Relaxed structures from a DFT study of interstitial Na at the 90° Shockley partial in Ge (Fd-3m)

They can include metastable forms and reference structures, such as a clean host or a free molecule. Learned potentials proposed many of the starting structures, and made any amorphous part.

The defect in the dipole's cell (Ge576Na, charge +1), relaxed in r2SCAN:
577
Lattice="19.6782 -19.7375 0.0104 21.9969 19.7375 -0.0297 0 0 16.0607" pbc="T T T"
Ge 20.511 -16.855 0.014
Ge 22.791 -16.016 0.013
Ge 15.742 -13.562 0.011
Ge 22.698 -13.559 0.009
Ge 18.06 -12.736 0.012
Ge 24.977 -12.692 0.006
Ge 11.011 -10.286 0.014
Ge 18.022 -10.27 0.009
Ge 24.949 -10.25 0.003
Ge 20.343 -9.454 0.007
Ge 20.366 -6.993 0.008
Ge 27.27 -6.992 -0.005
Ge 15.731 -6.159 0.001
Ge 22.689 -6.175 0.004
Ge 29.58 -6.192 0.017
Ge 8.613 -6.143 0.008
Ge 15.829 -3.689 0.002
Ge 22.778 -3.717 0.005
Ge 29.618 -3.744 0.029
Ge 3.833 -2.877 0.02
Ge 18.2 -2.88 0.002
Ge 25.109 -2.913 -0.001
Ge 18.508 -0.427 0.009
Ge 1.136 0.416 0.031
Ge 20.84 0.418 -0.01
Ge 35.546 2.821 0.007
Ge 7.674 2.919 -0.006
Ge 21.14 2.87 0.002
Ge 14.354 3.021 0.016
Ge 23.485 3.705 0
Ge 30.625 3.668 0.041
Ge 37.846 3.71 -0.004
Ge 16.656 3.766 0.003
Ge 16.718 6.202 0.006
Ge 23.602 6.166 -0.001
Ge 30.648 6.155 0.009
Ge 33.016 6.947 -0.012
Ge 19.024 7.006 -0.001
Ge 25.943 6.979 0
Ge 25.98 9.448 -0.003
Ge 12.16 9.458 -0.014
Ge 19.048 9.453 0.001
Ge 14.459 10.254 0.023
Ge 21.35 10.281 -0.007
Ge 28.313 10.263 0.008
Ge 21.318 12.738 -0.009
Ge 28.29 12.742 -0.006
Ge 16.728 13.496 -0.014
Ge 23.622 13.564 -0.012
Ge 23.528 16.024 -0.014
Ge 18.909 16.83 -0.016
Ge 3.501 -0.413 0.081
Ge 7.951 0.451 0.071
Ge 14.437 12.686 0.057
Ge 31.938 -2.992 0.152
Ge 13.92 0.643 0.274
Ge 32.594 -0.674 0.7
Ge 11.602 0.65 1.304
Ge 34.87 -0.647 1.742
Ge 11.041 3.003 1.841
Ge 12.198 -6.082 1.942
Ge 12.231 -3.576 1.874
Ge 8.717 7.068 1.937
Ge 17.058 -16.854 2.024
Ge 19.35 -16.013 2.024
Ge 19.24 -13.556 2.017
Ge 26.126 -13.526 1.998
Ge 14.512 -12.793 2.017
Ge 21.542 -12.731 2.014
Ge 14.504 -10.296 2.01
Ge 21.504 -10.275 2.011
Ge 28.377 -10.248 1.982
Ge 16.842 -9.464 2.019
Ge 30.691 -9.495 2.002
Ge 9.84 -9.434 2.026
Ge 23.807 -9.441 2.012
Ge 30.685 -7.076 2.01
Ge 16.872 -6.984 2.022
Ge 23.83 -6.99 2.011
Ge 9.844 -6.924 2.011
Ge 19.216 -6.173 2.018
Ge 26.141 -6.175 2.004
Ge 5.036 -3.687 2.033
Ge 19.316 -3.705 2.022
Ge 26.228 -3.722 2.01
Ge 35.24 -3.043 2.014
Ge 21.663 -2.88 2.013
Ge 28.541 -2.921 2.042
Ge 7.357 -2.826 2.042
Ge 14.675 -2.816 1.987
Ge 28.782 -0.458 1.964
Ge 21.932 -0.423 2
Ge 17.483 0.424 2.04
Ge 24.292 0.415 1.969
Ge 39.385 0.42 1.991
Ge 4.268 2.887 2.014
Ge 17.712 2.881 2.016
Ge 24.635 2.866 1.998
Ge 34.184 3.533 1.998
Ge 20.033 3.706 2.012
Ge 27.028 3.66 2.012
Ge 6.511 3.77 1.979
Ge 13.27 3.899 1.997
Ge 27.119 6.139 1.999
Ge 34.166 6.056 1.994
Ge 20.141 6.162 2.007
Ge 13.297 6.304 2.01
Ge 29.482 6.932 2.05
Ge 15.607 7.035 2.014
Ge 22.46 6.996 2.006
Ge 29.506 9.436 2.016
Ge 15.612 9.462 2.026
Ge 22.498 9.457 2.004
Ge 17.905 10.276 2.01
Ge 24.819 10.282 2.003
Ge 17.871 12.718 2.009
Ge 24.796 12.748 2
Ge 20.157 13.552 2.001
Ge 27.116 13.581 2.002
Ge 20.06 16.002 1.993
Ge 22.337 16.846 1.993
Ge 22.03 19.308 2.004
Ge 32.974 -6.287 2.105
Ge 15.171 -0.385 2.085
Ge 4.674 0.436 2.087
Ge 31.72 2.767 2.115
Ge 32.965 -3.863 2.166
Ge 7.087 -0.354 2.196
Ge 31.139 0.323 2.444
Ge 11.738 -0.356 3.607
Ge 35.784 0.358 3.847
Ge 11.129 -2.764 3.909
Ge 38.194 -0.441 3.94
Ge 27.657 0.386 3.947
Ge 9.887 3.856 3.861
Ge 9.872 6.279 3.921
Ge 20.52 -16.851 4.031
Ge 22.797 -16.009 4.031
Ge 15.733 -13.582 4.02
Ge 22.694 -13.559 4.023
Ge 18.053 -12.75 4.022
Ge 24.98 -12.728 4.016
Ge 11.008 -10.302 4.027
Ge 18.023 -10.283 4.021
Ge 24.939 -10.285 4.015
Ge 20.344 -9.461 4.019
Ge 27.232 -9.467 3.998
Ge 13.336 -9.429 4.008
Ge 20.374 -7 4.018
Ge 27.232 -7.041 4.01
Ge 13.35 -6.924 3.985
Ge 29.542 -6.311 4.013
Ge 22.694 -6.169 4.017
Ge 8.683 -6.055 4.03
Ge 15.711 -6.131 4.027
Ge 29.567 -3.905 4.028
Ge 22.793 -3.713 4.014
Ge 15.782 -3.65 4.035
Ge 8.671 -3.533 4.022
Ge 3.803 -2.887 4.031
Ge 18.175 -2.865 4.031
Ge 25.115 -2.889 4.011
Ge 3.483 -0.423 4.037
Ge 25.342 -0.433 3.989
Ge 1.158 0.425 4.012
Ge 20.852 0.417 4.043
Ge 28.159 2.815 4.042
Ge 35.496 2.827 3.982
Ge 14.29 2.909 3.981
Ge 21.153 2.871 4.017
Ge 7.622 3.018 4.013
Ge 16.601 3.712 4.019
Ge 23.5 3.702 4.01
Ge 37.819 3.687 3.988
Ge 16.695 6.166 4.021
Ge 23.615 6.169 4.008
Ge 33.001 6.924 4.011
Ge 19.005 6.982 4.014
Ge 25.96 6.986 4.007
Ge 12.159 7.073 4.014
Ge 19.037 9.433 4.012
Ge 12.153 9.491 4.022
Ge 26 9.464 4.005
Ge 14.466 10.243 4.042
Ge 21.339 10.269 4.013
Ge 28.338 10.299 4.015
Ge 21.308 12.726 4.009
Ge 28.338 12.795 4.005
Ge 16.724 13.515 4.028
Ge 23.61 13.553 4.006
Ge 23.508 16.01 4
Ge 18.911 16.844 4.001
Ge 36.347 -3.782 4.052
Ge 18.484 -0.411 4.09
Ge 14.03 0.447 4.063
Ge 30.605 3.573 4.15
Ge 30.647 6.08 4.081
Ge 14.453 12.664 4.079
Ge 31.8 -3.018 4.185
Ge 8.051 0.629 4.299
Ge 31.229 -0.675 4.751
Ge 10.359 0.642 5.341
Ge 28.902 -0.65 5.756
Ge 39.362 0.41 5.945
Ge 10.92 2.983 5.87
Ge 17.025 -16.865 6.032
Ge 19.327 -16.028 6.035
Ge 19.227 -13.568 6.034
Ge 26.124 -13.51 6.038
Ge 14.557 -12.741 6.027
Ge 21.532 -12.742 6.032
Ge 14.528 -10.263 6.013
Ge 21.493 -10.286 6.03
Ge 28.385 -10.258 6.001
Ge 23.796 -9.459 6.022
Ge 30.684 -9.462 6.037
Ge 9.838 -9.444 6.036
Ge 16.861 -9.447 6.025
Ge 16.889 -6.978 6.022
Ge 23.813 -7.012 6.025
Ge 30.678 -7.042 6.046
Ge 9.844 -6.938 6.033
Ge 19.231 -6.168 6.024
Ge 26.119 -6.208 6.018
Ge 12.191 -6.091 6.009
Ge 26.176 -3.773 6.022
Ge 5.019 -3.71 6.027
Ge 19.336 -3.707 6.024
Ge 12.218 -3.588 5.984
Ge 28.479 -3.029 6.01
Ge 21.683 -2.876 6.023
Ge 35.174 -2.928 6.03
Ge 7.32 -2.822 6.019
Ge 34.898 -0.46 5.956
Ge 21.977 -0.424 6.035
Ge 24.312 0.422 6.017
Ge 4.275 2.9 6.027
Ge 17.698 2.874 6.029
Ge 24.628 2.875 6.023
Ge 13.229 3.744 5.997
Ge 20.029 3.698 6.022
Ge 27.001 3.688 6.025
Ge 34.319 3.666 6.025
Ge 6.523 3.794 6.042
Ge 34.234 6.142 6.014
Ge 13.265 6.189 6.006
Ge 20.139 6.159 6.021
Ge 27.108 6.158 6.022
Ge 8.733 7.047 5.956
Ge 15.571 6.99 6.029
Ge 22.463 6.985 6.017
Ge 15.594 9.429 6.046
Ge 22.498 9.446 6.016
Ge 29.498 9.452 6.028
Ge 17.896 10.244 6.021
Ge 24.819 10.267 6.015
Ge 17.874 12.685 6.02
Ge 24.791 12.733 6.01
Ge 20.151 13.554 6.015
Ge 27.108 13.562 6.011
Ge 20.065 16.011 6.012
Ge 22.345 16.851 6.009
Ge 22.048 19.318 5.982
Ge 32.978 -6.271 6.09
Ge 32.957 -3.849 6.147
Ge 14.629 -2.815 6.068
Ge 6.807 -0.384 6.128
Ge 4.506 0.433 6.066
Ge 17.308 0.43 6.098
Ge 31.995 2.8 6.136
Ge 29.463 6.963 6.052
Ge 14.885 -0.346 6.204
Ge 32.622 0.391 6.439
Ge 10.228 -0.389 7.619
Ge 10.851 -2.802 7.915
Ge 27.937 0.346 7.854
Ge 36.047 0.379 7.925
Ge 9.889 3.843 7.911
Ge 20.511 -16.855 8.043
Ge 22.791 -16.016 8.042
Ge 15.74 -13.564 8.041
Ge 22.698 -13.559 8.039
Ge 18.058 -12.736 8.042
Ge 24.976 -12.693 8.036
Ge 11.009 -10.296 8.045
Ge 18.023 -10.269 8.039
Ge 24.948 -10.251 8.033
Ge 13.346 -9.454 8.023
Ge 20.345 -9.45 8.037
Ge 27.249 -9.434 8.008
Ge 13.377 -6.966 8
Ge 20.372 -6.988 8.038
Ge 27.267 -6.994 8.025
Ge 15.731 -6.16 8.032
Ge 22.697 -6.165 8.034
Ge 29.575 -6.194 8.048
Ge 8.613 -6.144 8.038
Ge 36.328 -3.8 8.012
Ge 8.529 -3.667 8.027
Ge 15.83 -3.69 8.032
Ge 22.799 -3.704 8.035
Ge 3.834 -2.876 8.05
Ge 18.201 -2.88 8.031
Ge 25.13 -2.879 8.026
Ge 18.513 -0.427 8.039
Ge 25.511 -0.435 7.961
Ge 38.351 -0.438 7.984
Ge 20.846 0.418 8.018
Ge 28.206 2.812 7.987
Ge 35.533 2.818 8.032
Ge 7.674 2.918 8.024
Ge 21.146 2.869 8.032
Ge 14.353 3.021 8.046
Ge 23.493 3.702 8.03
Ge 37.834 3.708 8.024
Ge 16.654 3.766 8.034
Ge 30.652 6.089 8.041
Ge 16.718 6.202 8.037
Ge 23.606 6.164 8.029
Ge 9.865 6.265 7.965
Ge 33.001 6.936 8.018
Ge 12.163 7.038 8.008
Ge 19.023 7.006 8.029
Ge 25.948 6.975 8.031
Ge 25.982 9.445 8.027
Ge 12.159 9.458 8.016
Ge 19.048 9.452 8.031
Ge 21.35 10.281 8.023
Ge 28.315 10.261 8.037
Ge 21.318 12.737 8.021
Ge 28.291 12.739 8.024
Ge 16.722 13.503 8.016
Ge 23.622 13.564 8.018
Ge 23.529 16.024 8.016
Ge 18.899 16.832 8.015
Ge 29.609 -3.749 8.057
Ge 3.503 -0.413 8.11
Ge 1.14 0.416 8.059
Ge 7.952 0.45 8.101
Ge 30.619 3.585 8.065
Ge 14.458 10.254 8.054
Ge 14.434 12.687 8.089
Ge 31.92 -2.986 8.186
Ge 13.918 0.644 8.304
Ge 32.484 -0.645 8.718
Ge 11.6 0.651 9.335
Ge 34.8 -0.637 9.751
Ge 12.231 -3.577 9.904
Ge 11.04 3.003 9.871
Ge 17.058 -16.854 10.047
Ge 19.24 -13.556 10.046
Ge 26.126 -13.526 10.028
Ge 14.51 -12.794 10.047
Ge 21.542 -12.73 10.044
Ge 14.504 -10.297 10.039
Ge 21.504 -10.274 10.041
Ge 28.377 -10.248 10.012
Ge 16.842 -9.463 10.048
Ge 30.69 -9.496 10.032
Ge 23.807 -9.44 10.042
Ge 30.683 -7.078 10.039
Ge 23.832 -6.989 10.041
Ge 9.844 -6.926 10.041
Ge 19.218 -6.171 10.047
Ge 26.142 -6.171 10.034
Ge 12.197 -6.082 9.972
Ge 26.231 -3.719 10.035
Ge 35.224 -3.025 10.04
Ge 21.669 -2.877 10.038
Ge 14.674 -2.816 10.016
Ge 28.805 -0.454 9.986
Ge 21.953 -0.422 10.019
Ge 24.324 0.407 9.964
Ge 39.387 0.421 10.007
Ge 4.268 2.887 10.043
Ge 17.711 2.881 10.044
Ge 24.651 2.859 10.024
Ge 34.179 3.532 10.026
Ge 27.047 3.648 10.018
Ge 20.032 3.706 10.039
Ge 6.511 3.77 10.009
Ge 13.269 3.899 10.028
Ge 27.126 6.13 10.026
Ge 34.165 6.054 10.02
Ge 20.142 6.162 10.037
Ge 13.297 6.304 10.041
Ge 15.606 7.035 10.045
Ge 22.461 6.995 10.034
Ge 8.717 7.068 9.967
Ge 29.508 9.429 10.042
Ge 22.498 9.457 10.034
Ge 17.905 10.276 10.038
Ge 24.819 10.282 10.03
Ge 17.87 12.719 10.034
Ge 24.797 12.748 10.029
Ge 20.156 13.553 10.029
Ge 27.116 13.582 10.031
Ge 20.06 16.003 10.019
Ge 22.337 16.846 10.02
Ge 22.031 19.308 10.027
Ge 19.35 -16.013 10.052
Ge 9.84 -9.436 10.053
Ge 16.873 -6.984 10.051
Ge 32.97 -6.282 10.135
Ge 5.037 -3.687 10.063
Ge 19.321 -3.704 10.05
Ge 28.543 -2.915 10.072
Ge 7.358 -2.826 10.072
Ge 15.17 -0.385 10.113
Ge 4.675 0.436 10.117
Ge 17.482 0.425 10.066
Ge 31.716 2.762 10.137
Ge 29.489 6.924 10.062
Ge 15.612 9.461 10.056
Ge 32.956 -3.858 10.194
Ge 7.088 -0.354 10.226
Ge 31.096 0.357 10.449
Ge 11.737 -0.356 11.637
Ge 35.797 0.356 11.832
Ge 11.129 -2.764 11.939
Ge 27.64 0.391 11.945
Ge 9.886 3.856 11.892
Ge 15.735 -13.581 12.048
Ge 24.98 -12.728 12.046
Ge 18.024 -10.283 12.05
Ge 24.939 -10.285 12.045
Ge 20.345 -9.461 12.049
Ge 27.232 -9.467 12.028
Ge 13.337 -9.427 12.037
Ge 20.373 -7 12.048
Ge 27.232 -7.04 12.04
Ge 13.35 -6.923 12.014
Ge 29.543 -6.312 12.043
Ge 22.693 -6.17 12.046
Ge 22.791 -3.713 12.042
Ge 25.113 -2.889 12.036
Ge 25.33 -0.433 12.01
Ge 38.204 -0.441 11.955
Ge 1.158 0.425 12.038
Ge 35.506 2.825 11.999
Ge 14.289 2.909 12.011
Ge 21.153 2.87 12.042
Ge 7.622 3.018 12.044
Ge 16.601 3.712 12.048
Ge 23.5 3.701 12.027
Ge 37.826 3.688 12.015
Ge 23.616 6.168 12.035
Ge 9.872 6.279 11.951
Ge 33.003 6.928 12.037
Ge 19.005 6.982 12.042
Ge 25.96 6.985 12.027
Ge 12.159 7.073 12.045
Ge 19.037 9.433 12.041
Ge 26 9.464 12.032
Ge 21.339 10.269 12.041
Ge 28.338 10.3 12.038
Ge 21.309 12.726 12.038
Ge 28.338 12.796 12.033
Ge 23.61 13.553 12.034
Ge 23.508 16.01 12.028
Ge 18.913 16.844 12.026
Ge 20.52 -16.851 12.059
Ge 22.797 -16.009 12.06
Ge 22.694 -13.559 12.052
Ge 18.055 -12.749 12.052
Ge 11.009 -10.299 12.056
Ge 8.683 -6.054 12.059
Ge 15.712 -6.131 12.056
Ge 29.568 -3.907 12.054
Ge 36.349 -3.784 12.064
Ge 15.783 -3.649 12.063
Ge 8.671 -3.533 12.053
Ge 3.804 -2.887 12.06
Ge 18.176 -2.865 12.058
Ge 3.483 -0.423 12.065
Ge 18.485 -0.411 12.113
Ge 14.03 0.447 12.093
Ge 20.852 0.417 12.057
Ge 28.162 2.817 12.066
Ge 30.647 6.089 12.105
Ge 16.696 6.165 12.05
Ge 12.153 9.491 12.052
Ge 14.467 10.243 12.071
Ge 14.453 12.664 12.105
Ge 16.725 13.513 12.052
Ge 31.795 -3.003 12.217
Ge 30.612 3.584 12.167
Ge 8.051 0.629 12.33
Ge 31.233 -0.647 12.762
Ge 10.359 0.642 13.372
Ge 28.835 -0.669 13.764
Ge 10.92 2.983 13.9
Ge 14.531 -10.258 14.043
Ge 28.386 -10.257 14.031
Ge 26.116 -6.212 14.048
Ge 12.192 -6.09 14.039
Ge 26.167 -3.777 14.049
Ge 12.219 -3.587 14.014
Ge 28.475 -3.049 14.04
Ge 7.319 -2.822 14.049
Ge 35.003 -0.485 13.965
Ge 24.278 0.43 14.022
Ge 39.368 0.411 13.966
Ge 24.614 2.88 14.049
Ge 13.23 3.744 14.028
Ge 20.029 3.698 14.049
Ge 26.984 3.698 14.035
Ge 13.265 6.189 14.037
Ge 20.139 6.159 14.05
Ge 27.1 6.166 14.048
Ge 34.242 6.155 14.039
Ge 8.733 7.048 13.986
Ge 22.463 6.984 14.045
Ge 22.498 9.446 14.046
Ge 17.897 10.243 14.05
Ge 24.819 10.267 14.043
Ge 17.875 12.684 14.046
Ge 24.791 12.734 14.039
Ge 20.153 13.553 14.043
Ge 27.108 13.562 14.04
Ge 20.067 16.01 14.038
Ge 22.347 16.851 14.037
Ge 22.052 19.318 14.009
Ge 17.029 -16.864 14.06
Ge 19.33 -16.027 14.065
Ge 19.228 -13.568 14.063
Ge 26.124 -13.509 14.068
Ge 14.565 -12.735 14.056
Ge 21.532 -12.743 14.062
Ge 21.492 -10.287 14.06
Ge 23.796 -9.461 14.052
Ge 30.685 -9.461 14.068
Ge 9.838 -9.441 14.064
Ge 16.864 -9.445 14.055
Ge 16.888 -6.977 14.052
Ge 23.81 -7.014 14.055
Ge 30.682 -7.04 14.075
Ge 9.844 -6.935 14.063
Ge 32.983 -6.27 14.117
Ge 19.229 -6.169 14.054
Ge 5.018 -3.709 14.057
Ge 19.331 -3.708 14.053
Ge 35.19 -2.954 14.056
Ge 21.677 -2.879 14.05
Ge 14.629 -2.814 14.097
Ge 21.953 -0.425 14.058
Ge 4.504 0.433 14.097
Ge 17.311 0.429 14.125
Ge 32.038 2.839 14.143
Ge 4.274 2.9 14.058
Ge 17.698 2.873 14.058
Ge 34.361 3.681 14.052
Ge 6.522 3.794 14.072
Ge 15.572 6.989 14.059
Ge 29.454 6.977 14.066
Ge 15.594 9.429 14.076
Ge 29.495 9.464 14.055
Ge 32.96 -3.848 14.167
Ge 6.806 -0.384 14.158
Ge 14.886 -0.346 14.233
Ge 32.755 0.376 14.395
Ge 10.229 -0.389 15.649
Na 30.403 0.858 15.722
Ge 10.851 -2.801 15.946
Ge 27.748 0.324 15.906
Ge 9.889 3.843 15.941
Ge 27.251 -9.433 16.039
Ge 13.377 -6.963 16.03
Ge 36.341 -3.81 16.044
Ge 25.377 -0.464 16
Ge 38.377 -0.438 16.016
Ge 36.081 0.385 15.962
Ge 28.144 2.838 16.023
Ge 9.865 6.265 15.995
Ge 12.164 7.038 16.039
Ge 13.35 -9.451 16.053
Ge 8.529 -3.666 16.058
